DyPdIn [P-62m]
functional: PBE
remark: 4f moments left out
magnetic moment per atom: 0.00 μB/atom

rhombohedral HgSc(CO3)2 [R-3]
functional: r²SCAN
magnetic moment per atom: 0.00 μB/atom

TlCrBrCl2 [Cmcm]
functional: r²SCAN
magnetic moment per atom: 0.00 μB/atom

tetragonal zinc diiodide [I-42d]
functional: r²SCAN+rVV10
magnetic moment per atom: 0.00 μB/atom

tetragonal MgPt2Ga [P4/mmm]
functional: r²SCAN
magnetic moment per atom: 0.00 μB/atom

tetragonal RbZn4Sb3 [P4/mmm]
functional: r²SCAN+rVV10
magnetic moment per atom: 0.00 μB/atom

Re2C [P63/mmc]
functional: r²SCAN
magnetic moment per atom: 0.00 μB/atom

rhombohedral Rb2Zr(BO3)2 [R-3m]
functional: r²SCAN
magnetic moment per atom: 0.00 μB/atom

TiMoB8 [Pmmm]
functional: r²SCAN
magnetic moment per atom: 0.00 μB/atom

Ba3Ge2O7 [C2]
functional: r²SCAN
magnetic moment per atom: 0.00 μB/atom

orthorhombic ZrCu [Cmcm]
functional: r²SCAN
magnetic moment per atom: 0.00 μB/atom

C15 NpFe2 [Fd-3m]
functional: PBE
magnetic moment per atom: 0.10 μB/atom
expt.: saturation moment per atom = 0.867 μB (cubic Laves phase (MgCu2 type), magnetization)

tetragonal NaHgBi [P4/nmm]
functional: r²SCAN
magnetic moment per atom: 0.00 μB/atom

W9Os2C7 [R-3m]
functional: r²SCAN
magnetic moment per atom: 0.00 μB/atom

monoclinic LaCrSbO6 [C2/c]
functional: r²SCAN+U
magnetic moment per atom: 0.00 μB/atom

TaRuP [F-43m]
functional: r²SCAN
magnetic moment per atom: 0.00 μB/atom

cubic Ba2SbI [Fm-3m]
functional: r²SCAN+rVV10
magnetic moment per atom: 0.00 μB/atom

orthorhombic Mg6CoNi2 [C222]
functional: PBE
magnetic moment per atom: 0.00 μB/atom

tetragonal GdMg8Ru [P4/mmm]
functional: PBE
magnetic moment per atom: 0.71 μB/atom

LuThPt2 [Fm-3m]
functional: r²SCAN
magnetic moment per atom: 0.00 μB/atom

Re6BC2 [P63/mmc]
functional: r²SCAN
magnetic moment per atom: 0.00 μB/atom

L21 Ni2VGa
functional: r²SCAN+rVV10
magnetic moment per atom: 0.00 μB/atom

KVN2 [I-42d]
functional: r²SCAN
magnetic moment per atom: 0.00 μB/atom

Sr2ScO4 [I4/mmm]
functional: r²SCAN
magnetic moment per atom: 0.14 μB/atom

bct5 silicon [I4/mmm]
functional: PBE
magnetic moment per atom: 0.00 μB/atom

geikielite (magnesium metatitanate)
functional: HSE06
magnetic moment per atom: 0.00 μB/atom

orthorhombic RbSn3As3 [Cmc2_1]
functional: r²SCAN
magnetic moment per atom: 0.00 μB/atom

monoclinic LiLu5S8 [C2/m]
functional: r²SCAN
magnetic moment per atom: 0.00 μB/atom

trigonal Mg2MnPI3 [P3m1]
functional: r²SCAN+rVV10
magnetic moment per atom: 0.00 μB/atom

monoclinic PbCuO2Br [P2_1/m]
functional: r²SCANh
magnetic moment per atom: 0.06 μB/atom

monoclinic TlRaLaCuO5 [P2_1]
functional: r²SCAN
magnetic moment per atom: 0.00 μB/atom

monoclinic Ni3Ta2S8 [C2/m]
functional: PBE
magnetic moment per atom: 0.00 μB/atom